At the DFT (r2SCAN) level, Na5O8SV [Pmn21] shows a high-frequency dielectric constant ε_∞ (r2SCAN) of 2.23.

According to DFT (r2SCAN), H3O3Pb [R3] has a V/N of 11 Å3/atom.

At the r2SCAN+U+rVV10 level, Ag2Mn3Cl8 [C2/m] shows a density ρ of 3.74 g/cm^3 and an E_hull (compound itself excluded from the hull) of 36 meV/atom.

At the DFT (r2SCAN) level, cubic antiperovskite Ca3NPb shows a largest atomic magnetic moment of 0.20 μ_B, a magnetic polarization J of 0.05 T, an absolute value of the spin polarization at E_F of 35 % and an energy of the lowest non-ferromagnetic order relative to the ferromagnetic state of 10 meV per magnetic atom.